DFT results

formula, space group, system, theory, density of states within about 0.2 eV of the Fermi level [states/eV per atom]
TiTa4Nb5, P4/mmm, "(110) surface, 9.3 Å film", rev-vdW-DF2, 1.450